Simulation summary

r2SCAN meta-GGA gives YScB12 (P4/mmm) an electronic density of states at the Fermi level N(EF) of 0.15 per eV per atom.